DFT results

TaS2BrCl (space group P-1) by r2SCAN+rVV10 -> hole effective mass m_h* at 5° from [001] 0.99 m_e, hole effective mass m_h* at 23° from the (100) normal 3.9 m_e, m*_h (17° off [110]) 15 m_e
Li2PdRhF8 (space group Cmmm) by r²SCAN -> hole effective mass along [100] 6.6 m_e, hole effective mass along the c axis 43 m_e
Y2CrN4 (space group P21/m) by r²SCAN -> m_h* along b 0.73 m_e, hole effective mass at 4° from the a axis 3.1 m_e, m_h* (4° from c*) 4.7 m_e
strontium monoselenide (SrSe) (space group P63/mmc) by r2SCAN+rVV10 -> valence-band hole effective mass within the ab plane 0.73 m_e, hole effective mass along the c axis 0.91 m_e
CaMnSnBr6 (space group P-31c) by r2SCAN+U+rVV10 -> valence-band hole effective mass within the ab plane 1.6 m_e, hole effective mass along the c axis 0.96 m_e
K2Nd(NO3)5·2H2O (space group Fdd2) by r²SCAN -> m_h* along b 28 m_e, hole effective mass along the c axis 43 m_e, hole effective mass along [100] 44 m_e
K2MoI4Cl2 (space group C2/m) by r2SCAN+U+rVV10 -> m_h* along b 0.58 m_e, hole effective mass along the c axis 0.75 m_e, hole effective mass perpendicular to the bc plane 6.4 m_e
SrThN2 (space group R-3m) by r²SCAN -> valence-band hole effective mass within the ab plane 0.83 m_e, hole effective mass along the c axis 1.2 m_e